Calculated properties

* Sr5MgN2Sb2 (I4/mmm): HSE06 hole effective mass (harmonic mean over directions) 0.197 mₑ
* B₂PN (P-4m2): GFN1-xTB (tight binding) hole effective mass (harmonic mean over directions) 0.402 mₑ, Hill shear modulus 190.8 GPa, Young's modulus (Voigt–Reuss–Hill average) 450.6 GPa, second-order elastic constant C11 512.4 GPa, second-order elastic constant C12 48.35 GPa
* Li2BeSnTe4 (I-4): PBEsol hole effective mass (harmonic mean over directions) 0.421 mₑ, Hill shear modulus 12.74 GPa, Young's modulus (Voigt–Reuss–Hill average) 33.44 GPa, second-order elastic constant C11 40.81 GPa, second-order elastic constant C12 20.24 GPa
* Ge₈SSe₃Te₄ (R-3m): GAM hole effective mass (harmonic mean over directions) 0.073 mₑ
* strontium nitride fluoride (Sr₂NF) (Fd-3m): LDA (remark: doubtful) hole effective mass (harmonic mean over directions) 5.259 mₑ
* La₂SeF₂Cl₂ (R-3m): rVV10 hole effective mass (harmonic mean over directions) 0.975 mₑ, Hill shear modulus 22.98 GPa, Young's modulus (Voigt–Reuss–Hill average) 58.77 GPa, second-order elastic constant C11 126.7 GPa, second-order elastic constant C12 61.58 GPa
* Pb₂Ca₂IBr₇ (Cm): rev-vdW-DF2 hole effective mass (harmonic mean over directions) 0.714 mₑ
* Pb₇S₂SeTe₄ (R3m): LDA (remark: doubtful: the gap is so narrow that the bands may be inverted) hole effective mass (harmonic mean over directions) 0.086 mₑ
* AgMg₂GaS₄ (I-42m): mTASK hole effective mass (harmonic mean over directions) 2.179 mₑ
* YGa₄AlAs₆ (P3m1): r2SCAN+D3(BJ) hole effective mass (harmonic mean over directions) 0.263 mₑ
* Hf₂ZrN₄ (C2/m): r2SCAN (remark: doubtful: two programs disagree under PBEsol) hole effective mass (harmonic mean over directions) 0.679 mₑ
* Al₂Se₅ (I4/m): AM05 hole effective mass (harmonic mean over directions) 0.761 mₑ, Hill shear modulus 21.41 GPa, Young's modulus (Voigt–Reuss–Hill average) 47.60 GPa, second-order elastic constant C11 49.44 GPa, second-order elastic constant C12 -13.17 GPa
* titanium orthosilicate (TiSiO₄) (I4₁md): r2SCAN+rVV10 hole effective mass (harmonic mean over directions) 1.534 mₑ
* MgBeCu₂F₈ (P-1): PBEsol (remark: doubtful) hole effective mass (harmonic mean over directions) 5.586 mₑ
* SnGeSe4 (P-42c): r2SCAN hole effective mass (harmonic mean over directions) 0.431 mₑ
* Sc₄Se₃O₄ (Amm2): PBEsol (remark: doubtful: the gap is so narrow that the bands may be inverted) hole effective mass (harmonic mean over directions) 0.096 mₑ
* BaYAuTe₃ (P2₁/m): r2SCAN hole effective mass (harmonic mean over directions) 0.441 mₑ
* Na₂Li₄AcScP₄ (C2/m): HSEsol hole effective mass (harmonic mean over directions) 0.349 mₑ, Hill shear modulus 43.28 GPa, Young's modulus (Voigt–Reuss–Hill average) 102.0 GPa, highest zone-center phonon frequency of the computed cell 480.5 1/cm, enthalpy of mixing ΔH_mix from the P-3m1 end members NaLi₂AcP₂ and NaLi₂ScP₂ 56.84 meV/atom, Poisson's ratio (Hill) 0.179
* Ca2ZnWO6 (I4/m): LDA hole effective mass (harmonic mean over directions) 0.702 mₑ
* CuGaC4PN3 (R3m): GAM (remark: doubtful) hole effective mass (harmonic mean over directions) 3.098 mₑ
* Zn₂SCl₂ (P-3m1): rVV10 (remark: doubtful) hole effective mass (harmonic mean over directions) 0.576 mₑ
* gallium orthovanadate (GaVO₄) (C2/m): WC (remark: doubtful) hole effective mass (harmonic mean over directions) 2.190 mₑ
* CaPbF6 (R-3): PBEsol (remark: doubtful) hole effective mass (harmonic mean over directions) 8.496 mₑ
* Cs₂Sn₂O₃ (R-3m): LDA hole effective mass (harmonic mean over directions) 0.168 mₑ, Hill shear modulus 20.86 GPa, Young's modulus (Voigt–Reuss–Hill average) 50.95 GPa, second-order elastic constant C11 89.86 GPa, second-order elastic constant C12 25.21 GPa